DFT results

Formula, Symmetry, Method, Remark, "E_mix (ref. SrMg6Al2 and SrMg6In2, both P4/mmm) [meV atom⁻¹]"
SrMg6AlIn, P4mm, r²SCAN+SOC, doubtful: it includes the strain energy of another functional's geometry, -0.791